First-principles data

Q: What does PET-OMat-S (machine-learned potential) give for Ga$_3$AgSc$_2$ (P3m1)?
A: The V/N is 18.8 A^3/atom.